Simulation summary

According to r2SCAN+rVV10, Br-covered Ag(100) at a coverage of 3.0 Br atoms/nm², starting from the clean surface (1.33 nm² surface cell) (remark: from a provisional projection) has a mean ICOHP for Br-Ag pairs where the added Br binds to 4 Ag of -0.69 eV and an ICOBI bond index of the Br–Ag bonds, averaged over added Br with Ag coordination number 4 of 0.12.